Computed values

Q: What does r2SCAN+rVV10 give for zinc and zirconium co-doped GaN, hexagonal BN-like polymorph with planarity enforced, 8.33% and 8.33% of cation sites respectively (epitaxially strained to the (0001) plane of the wurtzite phase at +2% biaxial strain, single Ga40Zn4Zr4N48 SQS)?
A: The CN_eff(N) is 3.3 and the average first-shell bond length of N is 1.918 Å.

Task: estimate the r2SCAN+rVV10 result for magnesium and germanium co-doped AlN, hexagonal BN-like polymorph with planarity enforced, 8.33% and 8.33% of cation sites respectively (zero external stress, random alloy modelled by one Al40Mg4Ge4N48 SQS).
Answer: CN_eff(N) 4.6 and average first-shell bond length of N 1.953 Å

Q: What does r2SCAN+rVV10 give for wurtzite AlN with Ga on 4.17% of the cation sites and Gd on 4.17% of the cation sites (stress-free, one quasi-random Al44Ga2Gd2N48 cell)?
A: The CN_eff(N) is 3.9 and the average first-shell bond length of N is 1.900 Å.

Q: What does r2SCAN+rVV10 give for lithium and phosphorus co-doped AlN, hexagonal BN-like polymorph with planarity enforced, 8.33% and 8.33% of cation sites respectively (zero external stress, random alloy modelled by one Al40Li4P4N48 SQS)?
A: The CN_eff(N) is 4.3 and the average first-shell bond length of N is 1.909 Å.

Task: estimate the r2SCAN+rVV10 result for calcium and titanium co-doped AlN, hexagonal BN-like polymorph with planarity enforced, 16.7% and 16.7% of cation sites respectively (epitaxially strained to the (0001) plane of the wurtzite phase at -3% biaxial strain, single Al32Ca8Ti8N48 SQS).
Answer: CN_eff(N) 3.1 and average first-shell bond length of N 1.851 Å

Q: What does r2SCAN+rVV10 give for layered hexagonal (held flat) AlN with Ca on 8.33% of the cation sites and Hf on 8.33% of the cation sites (clamped to the wurtzite phase's (0001) plane at +1% biaxial strain, one quasi-random Al40Ca4Hf4N48 cell)?
A: The CN_eff(N) is 3.5 and the average first-shell bond length of N is 1.884 Å.

Q: What does r2SCAN+rVV10 give for zinc and hafnium co-doped GaN, hexagonal BN-like polymorph with planarity enforced, 8.33% and 8.33% of cation sites respectively (epitaxially strained to the (0001) plane of the wurtzite phase at +2% biaxial strain, single Ga40Zn4Hf4N48 SQS)?
A: The CN_eff(N) is 3.3 and the average first-shell bond length of N is 1.917 Å.

Task: estimate the r2SCAN+rVV10 result for cubic zinc-blende AlN with 25% of the cations substituted by Sr and 25% by Sn (zero external stress, random alloy modelled by one Al24Sr12Sn12N48 SQS).
Answer: CN_eff(N) 3.0 and average first-shell bond length of N 1.972 Å

Task: estimate the r2SCAN+rVV10 result for rocksalt Al0.75Sc0.25N co-doped with 8.33% Ti on the cation sublattice and 8.33% C on the anion sublattice (zero external stress, random alloy modelled by one Al32Sc12Ti4C4N44 SQS).
Answer: CN_eff(N) 5.8, average first-shell bond length of N 2.090 Å, CN_eff(C) 5.8 and average first-shell bond length of C 2.086 Å

Q: What does r2SCAN+rVV10 give for calcium and zirconium co-doped GaN, hexagonal BN-like polymorph with planarity enforced, 16.7% and 16.7% of cation sites respectively (epitaxially strained to the (0001) plane of the wurtzite phase at -2% biaxial strain, single Ga32Ca8Zr8N48 SQS)?
A: The CN_eff(N) is 2.9 and the average first-shell bond length of N is 1.909 Å.